DFT results

With HSE, we obtain for Cu_Mo in free-standing monolayer 2H-MoTe₂ (remark: a lower bound, as the guest's own compounds aren't counted; not checked against measurements) an E_f (q = 0, Mo-rich, μ_Cu = μ(fcc Cu)) of 3.49 eV and an E_f (q = 0, Te-rich, μ_Cu = μ(fcc Cu)) of 2.49 eV.
With HSE, we obtain for O on B's site beside Cl on N's site in free-standing monolayer h-BN (remark: the same atoms are lower as another defect; depends on the cell's size; a lower bound, as the guest's own compounds aren't counted; not checked against measurements) a formation energy in the neutral charge state in the B-rich limit, with O and Cl referenced to gas-phase O₂ and Cl₂, respectively of 4.81 eV and a formation energy in the neutral charge state in the N-rich limit, with O and Cl referenced to gas-phase O₂ and Cl₂, respectively of 4.81 eV.
With HSE, we obtain for substitutional tungsten on the selenium sublattice of a suspended 2H-WSe₂ monolayer at 2% compressive biaxial strain (remark: the same atoms are lower as another defect; not checked against measurements) a formation energy when neutral (from bcc W and solid Se) of 6.25 eV, a formation energy of the neutral defect under W-rich conditions of 5.30 eV and a formation energy of the neutral defect under Se-rich conditions of 8.16 eV.
Calculations on an adatom of F on free-standing monolayer PdS2 (pentagonal) with rev-vdW-DF2 (remark: not checked against measurements) yield a formation energy of the neutral defect relative to gas-phase F₂ of -1.00 eV.